the reaction Ru(EtCp)(dmpd)* → Ru(cyclo[C(CHCH3)CHCHCHCH])(dmpd)* + H* on Ru(0001) precovered with 7.5 NH per nm², 1.59 nm² cell, dmpd: 2,4-dimethylpentadienyl | rev-vdW-DF2 (remark: this method missed its lab check on clean surfaces' barriers; any barrier to entering the layer is left out) | energy of the transition state relative to the gas-phase reactant: 0.02 eV
surface reaction CH$_4$_ads → CH$_3$_ads + H_ads on Mo(321) with 5.4 × 10¹⁴ cm⁻² of preadsorbed C, simulation cell of 1.11 nm² in the surface plane | optB88-vdW//rev-vdW-DF2 (remark: the same calculation in rev-vdW-DF2 missed its lab check on clean surfaces' barriers; the layer has a lower arrangement that the search missed; the surface itself rearranges; counts from the reactant's rearranged layer; any barrier to entering the layer is left out) | energy of the transition state relative to the gas-phase reactant: 0.01 eV